Computed values

- NaMnScTe3 (space group No. 63): r2SCAN+rVV10 formation energy from the elements -1.08 eV atom⁻¹
- YHfB4 (space group No. 191): r2SCAN principal EFG component V_zz at the Y site -0.91 ×10²¹ V/m², electric field gradient asymmetry η at the yttrium nucleus 0.00, principal EFG component V_zz at the Hf site 9.08 ×10²¹ V/m², electric field gradient asymmetry η at the hafnium nucleus 0.00, absolute value of eQV_zz/h at the hafnium nucleus 740 MHz, highest nuclear quadrupole resonance frequency of hafnium 159 MHz
- K4ZnAs2 (space group No. 166): r2SCAN+rVV10 ⟨V_Bader⟩(K) 26.0 Å3, ⟨V_Bader⟩(Zn) 29.6 Å3, ⟨V_Bader⟩(As) 55.0 Å3
- Ti6SnBi (space group No. 38): r2SCAN density of states at the Fermi energy 0.57 per eV per atom
- LaNi6Ga6 (space group Immm): r2SCAN free-carrier plasma energy without interband screening 3.55 eV, lowest of the three principal unscreened plasma energies 2.53 eV, lowest plasmon energy 14.76 eV, Q_LSP (−ε′/ε″) at 633 nm 0.31, opaque-surface solar absorptance α_sol 39 %, luminous transmittance of a 10 nm thick film 30 %
- Ti3PN2 (space group No. 194): r2SCAN stiffness matrix element C11 377 GPa, stiffness matrix element C12 109 GPa, stiffness matrix element C13 179 GPa, stiffness matrix element C33 399 GPa, stiffness matrix element C44 161 GPa
- Rb2Pb2Te2Se (space group No. 12): r2SCAN+rVV10 effective hole mass along a direction tilted 19° from the normal to the b–c plane 0.25 m_e, b-axis hole effective mass 0.80 m_e, effective hole mass along a direction tilted 19° from the c axis 2.1 m_e
- WFe3Ni12 (space group No. 123): r2SCAN magnitude of the spin contribution to the iron magnetic moment in the presence of SOC 3.24 μB